We ran ωB97M-V//ωB97X-D3(BJ) on the reaction Fe(CO)3(PF3)(g) → Fe(CO)2(PF3)(g) + CO(g) (remark: not checked against measurements; the double hybrid and the other functionals disagree; a ground state's spin is unsure) and found that its D_0 is 1.37 eV. When the gas-phase dissociation Ni(OH)(dmap) → Ni(dmap) + OH (dmap: 1-dimethylamino-2-propoxo) is calculated with r2SCAN-D4//ωB97X-D3(BJ) (remark: not checked against measurements), the D_0 is 4.34 eV. When the gas-phase dissociation Fe(CO)3(py) → Fe(CO)2(py) + CO (py: pyridine) is calculated with PBE0-D3(BJ)//ωB97X-D3(BJ) (remark: not checked against measurements), the D_0 is 1.51 eV. We ran r2SCAN-D4//ωB97X-D3(BJ) on the gas-phase dissociation PdH(hfac) → Pd(hfac) + H (hfac: hexafluoroacetylacetonato) (remark: not checked against measurements) and found that its D_0 is 2.28 eV. We ran ωB97M-V//ωB97X-D3(BJ) on the gas-phase dissociation Zr(NMe2)3(OSiH3) → Zr(NMe2)2(OSiH3) + NMe2 (remark: not checked against measurements) and found that its D_0 is 3.80 eV. We ran CCSD(T)//ωB97X-D3(BJ) on the reaction C2F5CH2OH(g) → C2F5(g) + CH2OH(g) (parent molecule: 2,2,3,3,3-pentafluoro-1-propanol) (remark: not checked against measurements) and found that its D_0 is 3.98 eV. When the gas-phase dissociation Cu(acac)(thf) → Cu(thf) + acac (acac: acetylacetonato, thf: tetrahydrofuran) is calculated with B2GP-PLYP-D3(BJ)//ωB97X-D3(BJ) (remark: not checked against measurements), the D_0 is 4.16 eV. We ran B2GP-PLYP-D3(BJ)//ωB97X-D3(BJ) on the gas-phase dissociation Sc(tBu)Cl2 → ScCl2 + tBu (remark: not checked against measurements) and found that its D_0 is 2.79 eV. When the gas-phase dissociation V(SMe)4 → V(SMe)3 + SMe is calculated with ωB97M-V//ωB97X-D3(BJ) (remark: not checked against measurements), the D_0 is 2.33 eV. When the gas-phase dissociation WCl4(NH2) → WCl3(NH2) + Cl is calculated with CCSD(T)//ωB97X-D3(BJ) (remark: not checked against measurements), the D_0 is 3.34 eV. We ran CCSD(T)//ωB97X-D3(BJ) on the gas-phase dissociation PMe2(OtBu) → PMe2 + OtBu (remark: not checked against measurements) and found that its D_0 is 3.74 eV. We ran ωB97M-V//ωB97X-D3(BJ) on the gas-phase dissociation Nb(O)H(OiPr)2 → NbO(OiPr)2 + H (remark: not checked against measurements) and found that its D_0 is 3.16 eV. We ran B2GP-PLYP-D3(BJ)//ωB97X-D3(BJ) on the gas-phase dissociation LaCl2(OtBu) → LaCl2 + OtBu (remark: not checked against measurements) and found that its D_0 is 5.11 eV. When gas-phase LaCl3(CO) fragmenting into LaCl2(CO) and atomic chlorine is calculated with CCSD(T)//ωB97X-D3(BJ) (remark: not checked against measurements), the D_0 is 5.02 eV. When the gas-phase dissociation BMe2(CH2Ph) → BMe(CH2Ph) + CH3 is calculated with CCSD(T)//ωB97X-D3(BJ) (remark: not checked against measurements), the D_0 is 4.42 eV. We ran CCSD(T)//ωB97X-D3(BJ) on the gas-phase dissociation IrCp(NH3) → IrCp + NH3 (remark: not checked against measurements) and found that its D_0 is 1.64 eV.